Simulation summary

LDA predicts that LaPt2Ni (P4/mmm, no. 123) has an electronic density of states near the Fermi level (within about 0.2 eV) of 0.723 states/eV per atom and a mean Fermi speed of 3.524 10⁵ m/s. PET-OMat-S (machine-learned potential) gives Cs3BiAs6Se12 (P-3) a Hill-averaged shear modulus GH of 5.69 GPa, an E_Hill of 14.14 GPa, an elastic modulus C11 of 22.98 GPa, an elastic modulus C12 of 3.43 GPa, an elastic modulus C13 of 4.60 GPa and an elastic modulus C33 of 13.43 GPa. optPBE-vdW gives Ti2FeCu9 (P4/mmm, no. 123) (remark: doubtful: it includes the strain energy of another functional's geometry) a heat of formation of 0.17 eV per atom. r²SCAN predicts that Ba3SrNi4O8 (Imm2, no. 44) (remark: doubtful) has an electron effective mass of 5.35 m₀. vdW-DF gives CuMnS2 (P63/mmc, no. 194) (lattice parameters set to CuCoS2 values) a theoretical band gap of 0.00 eV. rev-vdW-DF2 predicts that GaAl3N2Sb2 (Pm, no. 6) has a heat of formation of -0.39 eV per atom. r²SCAN gives In5Ga2PSb6 (R3m, no. 160) (-2% biaxial strain parallel to (0001)) a strain energy Es of 8.590 meV per atom and a ⟨σ∥⟩ (tension positive) of -2.192 GPa. MEAM (force field) predicts that MnCo7 (Fm-3m, no. 225) (+1% biaxial strain parallel to (110)) has a strain energy Es of 2.257 meV per atom and a ⟨σ∥⟩ (tension positive) of 3.228 GPa.